1. threefold-coordinated Si atom bonded to two Ge and one Si close to the interface between a HfO2/SiO2 bilayer and Si0.75Ge0.25(001) epitaxially strained to Si, 0.6 Å into the Si0.75Ge0.25 from interface 4, the lower (001) face of Si0.75Ge0.25 against SiO2, total charge 0, reaction: Si-H + NH3 → Si-NH2 + H2: HISS (remark: one path at one site in one model; the bonds that change differ from those named; an end point may not be fully relaxed; the path dips below its end; not checked against measurements) ΔE of the final state (reference: passivated site alone at q = 0 and free NH3) 0.92 eV